With r²SCAN, we obtain for SrLaON (#57) an average net Bader charge per Sr atom of 1.51 e, an average net Bader charge per La atom of 1.84 e, an average net Bader charge per O atom of -1.51 e and an average net Bader charge per N atom of -1.84 e.

Calculations on eta-Zr$_3$Zn$_3$O with r²SCAN yield an average net Bader charge per Zr atom of 1.17 e, an average net Bader charge per Zn atom of -0.66 e and an average net Bader charge per O atom of -1.51 e.